NbPt2 (space group I4/mmm), (110) facet, 9.6 Å thick film / HISS / DOS near EF (about ±0.2 eV): 0.416 states/eV per atom
dinickel silicide (space group Pmmn), (010) facet, 7.5 Å thick film / rev-vdW-DF2 / DOS near EF (about ±0.2 eV): 0.643 states/eV per atom
Ba2BiCu2S5 (space group C2/m), (010) facet, 4.0 Å thick film / optB88-vdW / DOS near EF (about ±0.2 eV): 0.497 states/eV per atom
Ir3Mg2Sb (space group P-3m1), (10-10) facet, 15.3 Å thick film / r2SCAN+SOC / DOS near EF (about ±0.2 eV): 0.344 states/eV per atom
Sr2PtZn (space group Amm2) / r2SCAN-L / DOS near EF (about ±0.2 eV): 0.561 states/eV per atom / Fermi velocity averaged over the Fermi surface: 4.511 10⁵ m/s
Pt8Sn (space group I4/mmm), (001) facet, 7.9 Å thick film / mBEEF / DOS near EF (about ±0.2 eV): 0.968 states/eV per atom
gold dialuminide, (311)-oriented film, ~13 Å thick, outermost Al replaced by In / mBEEF / DOS near EF (about ±0.2 eV): 0.442 states/eV per atom
BPd2 (space group Pnnm), (110) facet, 3.5 Å thick film / r²SCAN / DOS near EF (about ±0.2 eV): 0.445 states/eV per atom
LaRh2Si2 (space group I4/mmm), (100) surface, 8.2 Å film / WC / DOS near EF (about ±0.2 eV): 0.511 states/eV per atom
GeHf3Si2Ti3 (space group P-62m), (10-10) facet, 18.1 Å thick film / HSE / DOS near EF (about ±0.2 eV): 0.492 states/eV per atom
Co8Pt3 (space group C2/m), (100) facet, 3.9 Å thick film / r2SCAN+rVV10 / DOS near EF (about ±0.2 eV): 0.864 states/eV per atom / spin polarisation in the vicinity of the Fermi level: -62.83 % / largest atomic spin magnetic moment: 2.171 μB
CoSiZr (space group Pnma), (100) facet, 16.0 Å thick film / r²SCAN / DOS near EF (about ±0.2 eV): 0.687 states/eV per atom
Ta2Ti (space group I4/mmm), (110) facet, 9.3 Å thick film / r²SCAN / DOS near EF (about ±0.2 eV): 1.395 states/eV per atom
Be6NiZn (space group R-3m), (11-20) surface, 5.5 Å film / r²SCAN / DOS near EF (about ±0.2 eV): 0.350 states/eV per atom
LaSc2Ga4 (space group Immm), (010) surface, 8.3 Å film / vdW-DF-C09 / DOS near EF (about ±0.2 eV): 0.925 states/eV per atom
IPtSr2, (010)-oriented film, thickness ≈ 9 Å, indices referred to the ordered cell, Br substituted for the outermost I / r²SCAN / DOS near EF (about ±0.2 eV): 0.424 states/eV per atom
Sc2PdSi2, (100) film, about 13 Å thick (on the ordered crystal's own axes), with Lu for the outermost Sc / GGA-PBEsol / DOS near EF (about ±0.2 eV): 0.599 states/eV per atom
Nb3W4Mo4 (space group C2/m), (100) surface, 14.3 Å film / HSE / DOS near EF (about ±0.2 eV): 0.437 states/eV per atom
CaGa2Mg5 (space group Immm), (100) facet, 10.1 Å thick film / HSE (remark: doubtful) / DOS near EF (about ±0.2 eV): 0.322 states/eV per atom
chromium monosilicide (space group P4/nmm), (110) facet, 10.6 Å thick film / HISS / DOS near EF (about ±0.2 eV): 0.379 states/eV per atom
NbRhRuSc (space group F-43m) / HSE / DOS near EF (about ±0.2 eV): 0.682 states/eV per atom / Fermi velocity averaged over the Fermi surface: 3.783 10⁵ m/s
Ru4VZr5 (space group P4/mmm), (110) facet, 4.6 Å thick film / HSE (remark: not the ground state; doubtful) / DOS near EF (about ±0.2 eV): 0.651 states/eV per atom
Mg4NbPd5 (space group P4/mmm), (101) facet, 8.7 Å thick film / r2SCAN+rVV10 / DOS near EF (about ±0.2 eV): 0.485 states/eV per atom
HfSe3TeV (space group Cm), 2D slab, 1L nanosheet / HSE06+D3(BJ) / DOS near EF (about ±0.2 eV): 0.222 states/eV per atom / spin polarisation in the vicinity of the Fermi level: 48.02 % / largest atomic spin magnetic moment: 1.815 μB
Ni3Y2 (space group Cmce), (110) facet, 4.4 Å thick film / r²SCAN / DOS near EF (about ±0.2 eV): 0.691 states/eV per atom
Hf2TaGe2 (space group P4/mbm), (101) surface, 9.8 Å film / optB86b-vdW / DOS near EF (about ±0.2 eV): 0.598 states/eV per atom
Hf2N2TiZr (space group Amm2), (010) facet, 15.0 Å thick film / r2SCAN+SOC / DOS near EF (about ±0.2 eV): 0.659 states/eV per atom
Al3CoCu2Hf2Zr (space group Amm2), (010) facet, 22.3 Å thick film / HSE / DOS near EF (about ±0.2 eV): 0.472 states/eV per atom
Hf2Ir3Mg (space group P4/mmm), (101) facet, 9.0 Å thick film / GGA-PBEsol / DOS near EF (about ±0.2 eV): 0.518 states/eV per atom
Ge2Mo3Si4 (space group I4/mmm), (001) facet, 11.9 Å thick film / HSE / DOS near EF (about ±0.2 eV): 0.190 states/eV per atom
CoIr2 (space group C2/m), (100) facet, 18.6 Å thick film / r²SCAN / DOS near EF (about ±0.2 eV): 0.997 states/eV per atom / spin polarisation in the vicinity of the Fermi level: -9.07 % / largest atomic spin magnetic moment: 2.130 μB
InZn5Zr6 (space group Immm), (001) facet, 13.1 Å thick film / r²SCAN / DOS near EF (about ±0.2 eV): 0.826 states/eV per atom